First-principles data

1. MgHgZn3S5 (space group R3m): rSCAN CBM effective mass 0.20 m₀
2. Pb2CaMoO6 (space group Fm-3m): WC CBM effective mass 0.69 m₀
3. ScTaO4 (space group Pc), at 3 GPa: DFT (PBEsol) CBM effective mass 1.24 m₀
4. Al3As2Sb (space group Cm), at the lattice parameters of Ga3As2Sb: DFT (PBE) CBM effective mass 0.09 m₀
5. ordered In0.8Al0.2P0.4As0.6 (space group C2): DFT (PBEsol) CBM effective mass 0.03 m₀
6. ordered ZnS0.875Se0.125 (space group P3m1): DFT (LDA) CBM effective mass 0.15 m₀
7. PbCdSe2 (space group R3m): DFT (LDA) CBM effective mass 0.23 m₀
8. tetragonal LaNbO4, under biaxial strain of +2% in the (001) plane: DFT (PBE) (remark: doubtful) CBM effective mass 3.59 m₀
9. AlB3N4 (space group Imm2), at a pressure of 2 GPa: PBE+D3(BJ) CBM effective mass 0.56 m₀
10. ordered AlIn0.5Ga0.5O3 (space group R3): DFT (PBEsol) CBM effective mass 0.29 m₀
11. ordered In0.5Al1.5O3 (space group Cm): DFT (PBEsol) CBM effective mass 0.34 m₀
12. La2YLuO6 (space group P3m1), +0.5% [0001] uniaxial strain: AM05 CBM effective mass 1.05 m₀